According to DFT-r2SCAN, Pt2In3 intermetallic [P-3m1] has a lattice parameter along the a axis of 4.569 angstrom, a lattice constant c of 5.585 angstrom, a theoretical density of 12.08 g/cm^3, a mean distance to the closest neighbouring atom of 2.737 angstrom, a shortest Pt–neighbor distance in the first coordination shell of 2.724 angstrom and a longest center-to-vertex distance in the Pt coordination polyhedron of 3.207 angstrom. In the lab, Pt2In3 (P-3m1) shows a = 4.53, c = 5.51 Å (D5_13).
According to PBEsol+DMFT, ZrV2S4 [Cm] (on the lattice of ZrV2Se4) has a maximum dynamically screened moment of a d shell in the paramagnetic state of 2.932 μB and a maximum equal-time d-shell moment of 3.078 μB.